According to DFT (PBE), the (10-10) surface of K2TiF6 [P-3m1] (10.1 Å film) has an ionization energy of 7.47 eV.
At the r2SCAN+D3(BJ) level, the (0001) face of hexagonal diamond (C) (d_slab = 8.3 Å, hydrogen termination) shows an ionization energy of 3.41 eV.
At the HSE06@PBE level, a 2D sheet of ordered AsSbSe0.5Te2S0.5 (remark: doubtful) shows an ionization energy of 5.51 eV.
According to HSE06@PBE, the (100) face of orthorhombic ZnSiN2 (13.1 Å thick) has an ionization energy of 6.56 eV.